Calculated properties

* (100)-oriented monoclinic Nb$_{2}$W$_{2}$Mo$_{3}$ surface (#12), t$_{film}$ = 9.9 Å: r2SCAN+SOC WF 3.9 eV
* K4MnCl6 (Im-3m), neutral Cl vacancy, 44-atom cell, from the pure elements: r2SCAN+rVV10 formation energy 4.6 eV